DFT results

DFT-r2SCAN gives ScAgBaS₃ [Cmcm] a mean atomic volume of 22.9 Å3/atom. DFT-r2SCAN predicts that ZnIr₂Nb [I4/mmm] has an average Bader charge of Nb of 1.59 e, an average Bader charge of Ir of -1.00 e and an average Bader charge of Zn of 0.41 e. DFT-r2SCAN predicts that TaTi₂Si₂ [P4/mbm] has a reflectivity (450 nm) of 46 %, a reflectivity (550 nm) of 50 %, a reflectivity (633 nm) of 50 % and a reflectivity (650 nm) of 51 %. DFT-r2SCAN gives (NH₄)₂C₄O₄ [P2₁/c] a r2SCAN gap without SOC of 3.20 eV. DFT-r2SCAN predicts that GdCrB4 [Pbam] has a d ln M/d ln V of 0.51 and a bulk modulus of elasticity of 197 GPa. DFT-HSE06 predicts that FrNp2O7 [P2/m] has a computed smallest direct gap of 0.49 eV. DFT-r2SCAN gives CaLa2Pd2 [P4/mbm] a Ca 3d partial density of states at the Fermi level per eV per Ca atom of 0.50, a La 5d partial density of states at the Fermi level per eV per La atom of 1.16, a La 4f partial density of states at the Fermi level per eV per La atom of 0.12 and a Pd 4d partial density of states at the Fermi level per eV per Pd atom of 0.10. DFT-r2SCAN predicts that ReAcRb₂N₄ [Pmn2₁] has a Rb 4p orbital occupancy per atom of 5.9, an occupied Rb 4p band centre relative to the VBM of -11.07 eV, an Ac 6d orbital occupancy per atom of 1.4, an occupied Ac 6d band centre relative to the VBM of -2.35 eV, an Ac 5f orbital occupancy per atom of 0.4 and an occupied Ac 5f band centre relative to the VBM of -1.92 eV. r²SCAN+U gives TaMnCa₂O₆ [P1̄] a mean Ca Bader volume of 11.4 Å³, a mean Mn Bader volume of 7.9 Å³, a mean Ta Bader volume of 8.8 Å³ and a mean O Bader volume of 12.9 Å³. DFT-r2SCAN gives Au₃AgCu₂ [P4/mmm] an average imaginary part of the interband relative permittivity (800–2500 nm) of 9.4. r²SCAN+rVV10 gives BiLiNa₂I₆ [R3] a mean Na Bader volume of 9.8 Å³, a mean Li Bader volume of 4.4 Å³, a mean Bi Bader volume of 24.3 Å³ and a mean I Bader volume of 52.8 Å³. r²SCAN+rVV10 shifted to the HSE06 gap predicts that C₉H₉NO₂S [P1̄] has a direct optical absorption onset E_onset at 1 μm⁻¹ of 5.29 eV, a computed offset of the absorption onset above the band gap of 0.06 eV, a direct optical absorption onset E_onset at 10 μm⁻¹ of 5.33 eV, a direct absorption coefficient at 589 nm of 0.00 per μm and a η_max of an ideal 0.5 μm thick solar cell (direct transitions only) of 0.0 %.